First-principles data

[r2SCAN meta-GGA] TiV2NbSi8 (space group Pmm2), +2% biaxial strain in the (001) plane, other dimensions held: mean nearest-neighbour distance = 2.513 Å, shortest Si–neighbor distance in the first coordination shell = 2.405 Å, first-shell Si bond distance (max.) = 3.035 Å
[DFT (PBE)] Ni (space group Fm-3m): mean nearest-neighbour distance = 2.487 Å, unit cell dimension a = 3.517 Å, average distance from the Ni site to its 12 nearest neighbors = 2.487 Å [expt.: a = 3.524 Å (fcc)]
[DFT (PBEsol)] ordered In0.75Ga0.25P (space group R3m), -2.4% biaxial strain in the (0001) plane, other dimensions held: mean nearest-neighbour distance = 2.433 Å, shortest P–neighbor distance in the first coordination shell = 2.329 Å, first-shell P bond distance (max.) = 2.521 Å
[DFT (PBEsol)] GaAl6Sb7 (space group I-4m2), +1% biaxial strain in the (001) plane, other dimensions held: mean nearest-neighbour distance = 2.685 Å, shortest Sb–neighbor distance in the first coordination shell = 2.676 Å, first-shell Sb bond distance (max.) = 2.688 Å
[r2SCAN meta-GGA] Cs2Te3 (space group Cmc21), +2.25% shear strain between [100] and [010]: mean nearest-neighbour distance = 3.222 Å, shortest Cs–neighbor distance in the first coordination shell = 3.841 Å, first-shell Cs bond distance (max.) = 4.156 Å
[DFT (PBEsol)] rock-salt TiN, +1.5% biaxial strain in the (001) plane, other dimensions held: mean nearest-neighbour distance = 2.103 Å, shortest Ti–neighbor distance in the first coordination shell = 2.103 Å, first-shell Ti bond distance (max.) = 2.135 Å
[r2SCAN meta-GGA] TaGeSi (space group Fdd2), +1.5% uniaxial strain along [100], other dimensions held: mean nearest-neighbour distance = 2.574 Å, shortest Si–neighbor distance in the first coordination shell = 2.542 Å, first-shell Si bond distance (max.) = 3.320 Å
[PBE+D3(BJ)] TiSeTe (space group P-3m1), on the lattice of MoSeTe: mean nearest-neighbour distance = 2.592 Å, average distance from the Ti site to its 6 nearest neighbors = 2.640 Å
[DFT (PBEsol)] hcp Ru (space group P63/mmc), +1% biaxial strain in the (0001) plane, other dimensions held: mean nearest-neighbour distance = 2.640 Å, shortest Ru–neighbor distance in the first coordination shell = 2.640 Å, first-shell Ru bond distance (max.) = 2.715 Å
[DFT (PBEsol)] HfSn3S8 (space group R-3m), +1.5% biaxial strain in the (0001) plane, other dimensions held: mean nearest-neighbour distance = 2.569 Å, shortest Sn–neighbor distance in the first coordination shell = 2.581 Å, first-shell Sn bond distance (max.) = 2.586 Å
[r2SCAN meta-GGA] PbFBr (space group P4/nmm), on the lattice of PbFCl: mean nearest-neighbour distance = 2.710 Å, average distance from the Br site to its 13 nearest neighbors = 3.325 Å
[DFT (PBEsol)] Sn2GeTe3 (space group P-3m1), +1.2% shear strain between [1-100] and [0001]: mean nearest-neighbour distance = 3.034 Å, shortest Ge–neighbor distance in the first coordination shell = 2.963 Å, first-shell Ge bond distance (max.) = 2.985 Å
[r2SCAN meta-GGA] ordered Hg0.5Cd0.5Se0.25Te0.75 (space group Pmmm), on the lattice of Pb2Cd2SeTe3: mean nearest-neighbour distance = 3.059 Å, average distance from the Hg site to its 6 nearest neighbors = 3.115 Å
[DFT (PBEsol)] SnGeTe4, sheet: mean nearest-neighbour distance = 2.823 Å, distance between the outermost atomic planes = 3.557 Å, unit cell dimension a = 3.886 Å, b lattice parameter = 6.815 Å, average distance from the Te site to its 3 nearest neighbors = 2.857 Å
[DFT (PBE)] ordered Ga0.5Al0.5As0.5Sb0.5 (space group Pmm2), +2% uniaxial strain along [100], other dimensions held: mean nearest-neighbour distance = 2.579 Å, shortest Al–neighbor distance in the first coordination shell = 2.549 Å, first-shell Al bond distance (max.) = 2.664 Å
[r2SCAN meta-GGA] ThC12 (space group Fm-3m), on the lattice of ThB12: mean nearest-neighbour distance = 1.572 Å, average distance from the C site to its 5 nearest neighbors = 1.855 Å